Calculated properties

## amorphous phase of InGaZnO4 (3 K/ps quench), O atom (neighbours Ga at 1.88 Å (which has 4 O), Zn at 2.00 Å (3 O), Zn at 2.10 Å (4 O), In at 2.18 Å (5 O); 2.97 Å from the defect) at an O vacancy (charge +2; the missing O was bonded to 1 In, 1 Ga and 2 Zn; nearest metals Zn at 2.2 Å, In at 2.5 Å, Ga at 2.7 Å, Zn at 3.0 Å and In at 3.5 Å)
LAK ΔSCF on r2SCAN geometries results
remark: not checked against measurements; a learned potential made the glass; includes a lasting rearrangement of the glass; without the cell's charged background, about 0.2 eV higher per unit of positive charge
core-level O 1s binding-energy shift (relative to its element's mean in the defect-free film): 0.84 eV

## clean Ru(0001), HfCl4 adsorbed on a full inhibitor layer of pentanenitrile (bound by BuCN → C5H8N* + ½ H2; 2.5 per nm²), less one molecule per cell,, surface cell area 1.57 nm²
r2SCAN+rVV10 results
shortest distance from the molecule's Hf to the surface's Ru: 2.78 Å
shortest distance from the molecule's Hf to an inhibitor's N: 2.03 Å
height of the precursor's Hf above the undisturbed layer's top heavy atom: -0.5 Å
net Bader charge of the adsorbed molecule: -0.21 e

## amorphous SiO2 bearing 4.1 OH groups per square nanometer, C atom (in C5H9N2, which has no bond to the surface; bonded to H and 2 N) of reacted 1,3-dimethylimidazol-2-ylidene (turned into C5H9N2 (with H from the slab, with no bond to the surface)), θ = 0.69 nm⁻²
HSE06 ΔSCF on r2SCAN+rVV10 geometries results
remark: not checked against measurements; one small patch, and a learned potential made the glass; the surface is metastable, as it has a lower form; other products may be lower
core-level C 1s binding-energy shift (relative to C bonded to 2 N in gaseous IMe): 2.93 eV

## H-terminated Si(111) with one H per top-layer Si atom, etch step (*Si)GeH2Cl + HF(g) + H2O(g) → *SiH + GeH2ClF(g) + H2O(g) (HF breaking the last Ge-Si back bond, with H2O as the proton's relay), 1.15 nm² supercell
r2SCAN+rVV10 results
remark: not checked against measurements
co-adsorption energy of both molecules before reaction (negative if bound): -0.82 eV
reaction energy (from the separated reactants to the separated products): -0.09 eV
reaction energy (from the separated reactants to the adsorbed products, before desorption): -0.58 eV
desorption energy of both gaseous products: 0.49 eV

## a free-standing (110) film of 8 cation layers cut from polar orthorhombic (Pmn21) HfO2, indexed on a 3.4 × 5.1 × 3.8 Å cell, bare
r2SCAN+rVV10 results
remark: not checked against measurements
polar displacement in the film's middle as a share of the bulk's (along the bulk's direction): 101 %
polar displacement of the cations relative to the anions in the film's middle (in-plane magnitude): 0.317 Å
polar displacement of the cations relative to the anions in the film's middle (out-of-plane magnitude): 0.000 Å

## gas-phase dissociative ionization e⁻ + CoCl2(OMe2) → CoCl2⁺ + Me2O + 2 e⁻
B2GP-PLYP-D3(BJ)//ωB97X-D3(BJ) results
remark: not checked against measurements
thermochemical threshold energy at 0 K: 11.56 eV

## 4H-CSi, La_Si, 2a site, CN = 4 (C), d_avg = 1.88 Å
DFT-r2SCAN results
distance from the La atom to its nearest neighbour, C (charge +2): 2.27 Å
displacement of the La atom from the lattice site (charge +2): 0.09 Å
distance from the La atom to its nearest neighbour, C (charge 0): 2.29 Å
displacement of the La atom from the lattice site (charge 0): 0.19 Å
distance from the La atom to its nearest neighbour, C (charge -1): 2.31 Å
displacement of the La atom from the lattice site (charge -1): 0.01 Å

## the aqueous cleavage of the Si-O bond of Si(OH)2F-OSiH3 (a cluster model of SiO2) by water (helped by NH4⁺), 3 further explicit waters, etchant at 1 mol/L, associative path
LC-ωPBE-D3(BJ)/SMD//B3LYP-D4 results
remark: this method missed its lab check; in ωB97M-V/SMD it lies below a neighboring minimum, so is no barrier from that side
Gibbs energy of the second transition state relative to the separated reactants (H transfer, 25 °C): 47.2 kJ/mol
Gibbs energy of the third transition state relative to the separated reactants (H transfer, 25 °C): 52.1 kJ/mol

## bare Mo(110), reaction [C4H7O]* + HfCl4 → Cl* + [C4H7O]HfCl3* at a full inhibitor layer of butanal (bound by butanal → C4H7O* + ½ H2; 5.9 per nm²), less one molecule per cell,, 1.54 nm² cell
optB88-vdW//r2SCAN+rVV10 results
remark: not checked against measurements; an inhibitor lifts off the surface, over an unknown barrier; an unconfirmed saddle; includes a rearrangement of the surface; the top may be a constrained point on the way into the layer
transition-state energy (relative to the separated reactants): 0.06 eV
activation barrier (from the adsorbed state): 0.61 eV